We ran LDA on t-Hf0.25Zr0.75O2:Ba (P42/nmc) with 3.12% Ba on the cation sublattice and 1.56% charge-compensating V_O on the O sublattice (stress-free, one quasi-random Zr24Hf7BaO63 cell) (remark: not checked against measurements) and found that its short lattice constant of the pseudocubic cell is 5.060 Å, its intermediate edge length of the pseudocubic cell is 5.061 Å and its longest pseudocubic lattice parameter is 5.106 Å.
When Sc/Mo-codoped HfO2 in the antipolar Pbca phase, 12.5 cation% Sc and 6.25 cation% Mo (stress-free, one quasi-random Hf26Sc4Mo2O64 cell) is calculated with r2SCAN+rVV10 (remark: not checked against measurements), the short lattice constant of the pseudocubic cell is 4.979 Å, the intermediate edge length of the pseudocubic cell is 5.036 Å and the longest pseudocubic lattice parameter is 5.208 Å.
We ran r²SCAN on Sc/P-codoped Hf0.5Zr0.5O2 in the antipolar Pbca phase, 9.38 cation% Sc and 9.38 cation% P (stress-free, one quasi-random Hf13Zr13Sc3P3O64 cell) (remark: not checked against measurements) and found that its short lattice constant of the pseudocubic cell is 4.991 Å, its intermediate edge length of the pseudocubic cell is 5.102 Å and its longest pseudocubic lattice parameter is 5.246 Å.
We ran HSE06 on the monoclinic P21/c structure of HfO2 doped with lanthanum on 12.5% of the cation sites, compensated by vacancies on 3.12% of the O sites, the dopants filling adjacent cation planes in turn normal to the a axis of the polar phase (stress-free, Hf28La4O62 cell) (remark: not checked against measurements) and found that its short lattice constant of the pseudocubic cell is 5.196 Å, its intermediate edge length of the pseudocubic cell is 5.199 Å and its longest pseudocubic lattice parameter is 5.368 Å.
When Al/Ta-codoped HfO2 in the antipolar Pbca phase, 6.25 cation% Al and 6.25 cation% Ta (clamped to the polar phase's (001) plane at +2% biaxial strain, in its own lowest orientation, one quasi-random Hf28Al2Ta2O64 cell) is calculated with PBEsol (remark: not checked against measurements), the short lattice constant of the pseudocubic cell is 4.880 Å, the intermediate edge length of the pseudocubic cell is 5.080 Å and the longest pseudocubic lattice parameter is 5.334 Å.
When antipolar orthorhombic Pbca ZrO2 with a magnesium cation fraction of 6.25% and a compensating oxygen-vacancy concentration of 3.12% of O sites (clamped to the polar phase's (001) plane at 0% biaxial strain, in its own lowest orientation, one quasi-random Zr30Mg2O62 cell) is calculated with PBEsol (remark: not checked against measurements), the short lattice constant of the pseudocubic cell is 5.056 Å, the intermediate edge length of the pseudocubic cell is 5.079 Å and the longest pseudocubic lattice parameter is 5.228 Å.
When antipolar orthorhombic Pbca HfO2 with a beryllium cation fraction of 3.12% and a compensating oxygen-vacancy concentration of 1.56% of O sites (clamped to the polar phase's (111) plane at -2% biaxial strain, in its own lowest orientation, one quasi-random Hf31BeO63 cell) is calculated with r²SCAN (remark: not checked against measurements), the short lattice constant of the pseudocubic cell is 4.986 Å, the intermediate edge length of the pseudocubic cell is 5.012 Å and the longest pseudocubic lattice parameter is 5.194 Å.
When polar orthorhombic (Pca21) ZrO2 with Y on 12.5% of the cation sites and compensating vacancies on 3.12% of the O sites (clamped to the polar phase's (111) plane at +2% biaxial strain, in its own lowest orientation, one quasi-random Zr28Y4O62 cell) is calculated with r²SCAN (remark: not checked against measurements; the best-oriented polar phase is strongly distorted), the short lattice constant of the pseudocubic cell is 5.160 Å, the intermediate edge length of the pseudocubic cell is 5.195 Å and the longest pseudocubic lattice parameter is 5.334 Å.
We ran LDA on Sc/P-codoped HfO2 in the antipolar Pbca phase, 9.38 cation% Sc and 9.38 cation% P (stress-free, one quasi-random Hf26Sc3P3O64 cell) (remark: not checked against measurements) and found that its short lattice constant of the pseudocubic cell is 4.973 Å, its intermediate edge length of the pseudocubic cell is 5.021 Å and its longest pseudocubic lattice parameter is 5.168 Å.
We ran PBEsol on Ga/P-codoped Hf0.5Zr0.5O2 in the antipolar Pbca phase, 3.12 cation% Ga and 3.12 cation% P (stress-free, one quasi-random Hf15Zr15GaPO64 cell) (remark: not checked against measurements) and found that its short lattice constant of the pseudocubic cell is 5.006 Å, its intermediate edge length of the pseudocubic cell is 5.067 Å and its longest pseudocubic lattice parameter is 5.232 Å.
We ran r2SCAN+rVV10 on tetragonal HfO2:Sr,W (P42/nmc, 6.25% Sr and 6.25% W relative to all cations) (stress-free, one quasi-random Hf28Sr2W2O64 cell) (remark: not checked against measurements; the tetragonal cell is distorted, and is tetragonal only on average) and found that its short lattice constant of the pseudocubic cell is 5.113 Å, its intermediate edge length of the pseudocubic cell is 5.127 Å and its longest pseudocubic lattice parameter is 5.149 Å.
We ran PBEsol on polar orthorhombic (Pca21) Hf0.5Zr0.5O2 with Er on 6.25% of the cation sites and compensating vacancies on 1.56% of the O sites (clamped to the polar phase's (111) plane at +2% biaxial strain, in its own lowest orientation, one quasi-random Hf15Zr15Er2O63 cell) (remark: not checked against measurements) and found that its short lattice constant of the pseudocubic cell is 5.091 Å, its intermediate edge length of the pseudocubic cell is 5.117 Å and its longest pseudocubic lattice parameter is 5.291 Å.
We ran r2SCAN+rVV10 on antipolar orthorhombic (Pbca) Hf0.5Zr0.5O2 with Ba on 6.25% of the cation sites and compensating vacancies on 3.12% of the O sites (clamped to the polar phase's (111) plane at +2% biaxial strain, in its own lowest orientation, one quasi-random Hf15Zr15Ba2O62 cell) (remark: not checked against measurements) and found that its short lattice constant of the pseudocubic cell is 5.055 Å, its intermediate edge length of the pseudocubic cell is 5.172 Å and its longest pseudocubic lattice parameter is 5.334 Å.
We ran PBEsol on antipolar orthorhombic (Pbca) Hf0.75Zr0.25O2 with Ge on 3.12% of the cation sites (stress-free, one quasi-random Hf23Zr8GeO64 cell) (remark: not checked against measurements) and found that its short lattice constant of the pseudocubic cell is 4.995 Å, its intermediate edge length of the pseudocubic cell is 5.045 Å and its longest pseudocubic lattice parameter is 5.212 Å.
We ran r2SCAN+rVV10 on vacancy-compensated Pr-doped ZrO2 (monoclinic, P21/c) with 18.8% Pr on cation sites and 4.69% vacancies on O sites (stress-free, one quasi-random Zr26Pr6O61 cell) (remark: not checked against measurements) and found that its short lattice constant of the pseudocubic cell is 5.223 Å, its intermediate edge length of the pseudocubic cell is 5.283 Å and its longest pseudocubic lattice parameter is 5.353 Å.
When antipolar orthorhombic Pbca HfO2 with a lanthanum cation fraction of 6.25% and a compensating oxygen-vacancy concentration of 1.56% of O sites (clamped to the polar phase's (001) plane at -3% biaxial strain, in its own lowest orientation, one quasi-random Hf30La2O63 cell) is calculated with r²SCAN (remark: not checked against measurements), the short lattice constant of the pseudocubic cell is 4.905 Å, the intermediate edge length of the pseudocubic cell is 5.123 Å and the longest pseudocubic lattice parameter is 5.310 Å.